Simulation summary

r2SCAN gives NaAlAsH (space group P6_3mc) (P = 3 GPa) a lattice parameter along the a axis of 3.932 Å, a c of 10.33 Å, a crystal density of 3.024 g cm⁻³, a mean nearest-neighbor separation of 2.021 Å, a shortest Al nearest-neighbour distance of 1.642 Å and a longest center-to-vertex distance in the Al coordination polyhedron of 1.642 Å.
PBEsol predicts that beryllium cadmium sulfide (Be4CdS5) (space group I-4m2) has a K_0 of 88 GPa.
HSE06 predicts that B2 MnRh (+2.4% equibiaxial strain in (110), other strain components zero) (remark: without LO-TO splitting) has a highest-frequency Γ mode without LO–TO splitting of 207 cm-1.
BEEF-vdW predicts that MoNi3 (space group P63/mmc) (remark: without LO-TO splitting) has a highest-frequency Γ mode without LO–TO splitting of 258 cm-1.
BEEF-vdW predicts that calcium hafnium niobium boride (CaHfNb2B8) (space group Immm) has a cell volume per atom of 9.9 Å³/atom.
SevenNet-l3i5 (machine-learned potential) predicts that platinum zinc selenide (Pt5ZnSe) (space group P4/mmm) (remark: without LO-TO splitting) has a highest-frequency Γ mode without LO–TO splitting of 186 cm-1.
PBEsol predicts that lanthanum gold sulfide (LaAuS2) (space group C2/m) has a formation energy per atom of -1.32 eV atom⁻¹.
HISS predicts that Ta2Ru2CN (space group Pm) has a density of states within about 0.2 eV of the Fermi energy of 0.309 states/eV per atom.